We ran r²SCAN on HSE06 geometries on interstitial nitrogen (Nᵢ) in bixbyite In₂O₃ (charge +1, spin 1, about C1 symmetry, nucleus: In with 5 O at 2.08 to 2.20 Å and 1 N at 2.25 Å, 2.25 Å from the atom with the most spin) (remark: the isotropic part lacks core polarization) and found that its isotropic ¹¹⁵In hyperfine coupling a is 18.4 MHz and its axial ¹¹⁵In hyperfine coupling b (A∥ = a + 2b) is 10.0 MHz. When the complex formed by a substitutional aluminum impurity at the zinc site and the indium vacancy (Al_Zn–V_In) in InGaZnO₄ [P2/m, No. 10] (Ga and Zn ordered in rows, charge -1, spin 1/2, on the In site with 6 O at a mean 2.19 Å, about Cs symmetry, nucleus: In with 6 O at 2.11 to 2.29 Å, 3.97 Å from the atom with the most spin, mean of 2 alike) is calculated with DFT-HSE06 (remark: the isotropic part lacks core polarization), the isotropic ¹¹⁵In hyperfine coupling a is -2.90 MHz and the axial ¹¹⁵In hyperfine coupling b (A∥ = a + 2b) is 0.25 MHz.